DFT results

Q: What does GGA-PBEsol give for MnHgSSe (space group P3m1) (remark: not the ground state)?
A: The density of states within about 0.2 eV of the Fermi energy is 0.077 states/eV per atom, the spin polarization near the Fermi level is 36.68 % and the largest local spin magnetic moment μ_spin is 4.250 Bohr magnetons.

Q: What does SG4 give for the hafnium germanide Hf3Ge2 (space group P4/mbm) (-3.6% biaxial strain in the (001) plane, other dimensions held)?
A: The density of states within about 0.2 eV of the Fermi energy is 0.652 states/eV per atom, the energy relative to the unstrained structure is 58.38 meV atom⁻¹ and the mean biaxial stress (tension positive) is -15.11 GPa.

Q: What does DFT-LDA give for In5N2Sb3 (space group Imm2)?
A: The density of states within about 0.2 eV of the Fermi energy is 0.248 states/eV per atom.

Q: What does SCAN give for the Ti-Ni-Ga compound TiNiGa (space group P-62m)?
A: The density of states within about 0.2 eV of the Fermi energy is 0.531 states/eV per atom.